| Formula | Symmetry | Method | Result |
|---|---|---|---|
| calcium carbide | #12 | DFT-r2SCAN | average QTAIM charge of Ca 1.58 e; average QTAIM charge of C -0.79 e |
| Zr2TaS6 | C2/m | r²SCAN+rVV10 | bulk elastic modulus 41 GPa |
| CaSrSi2P4 | #82 | DFT-HSE06 | calculated band gap 2.03 eV |
| K2YCrSe4 | P2/m | r²SCAN+rVV10 | average Bader volume of K 21.1 Å3; average Bader volume of Y 14.8 Å3; average Bader volume of Cr 11.8 Å3; average Bader volume of Se 34.8 Å3 |
| Zn2AgZr3 | #123 | DFT-r2SCAN | Vzz at the Ag nucleus -3.34 ×10²¹ V/m²; Ag quadrupolar asymmetry parameter ηQ 0.00; Vzz at the Zn nucleus -0.73 ×10²¹ V/m²; Zn quadrupolar asymmetry parameter ηQ 0.00; absolute value of eQV_zz/h at the zinc nucleus 2.16 MHz; maximum zinc nuclear quadrupole resonance (NQR) frequency 0.648 MHz |
| BaCa3Mg | Pm-3m | DFT-r2SCAN | atomic volume 42.3 Å³/atom |
| MnAg3Cl7 | #8 | r²SCAN+U+rVV10 | magnetization 0.13 T; spin polarization P at the Fermi energy 72 % |
| Ga2ZnCuSr2 | #72 | DFT-r2SCAN | stiffness coefficient c44 25.1 GPa; stiffness coefficient c55 43.1 GPa; stiffness coefficient c66 22.9 GPa |
| AuAg3Zr4 | #99 | DFT-r2SCAN | average Bader volume of Zr 18.4 Å3; average Bader volume of Ag 20.7 Å3; average Bader volume of Au 24.0 Å3 |
| Li4SbS4 | #63 | DFT-r2SCAN | formation energy relative to the convex hull 86 meV per atom; atomisation energy per atom 3.33 eV atom⁻¹; density 2.53 g/cm3; spin-orbit-corrected formation energy per atom -1.034 eV atom⁻¹ |
| RhCo5S8 | #216 | DFT-HSE06 | calculated minimum direct band gap 1.30 eV |
| Mn4V3Nb | #47 | DFT-r2SCAN | average QTAIM charge of Nb 0.47 e; average QTAIM charge of V 0.60 e; average QTAIM charge of Mn -0.57 e |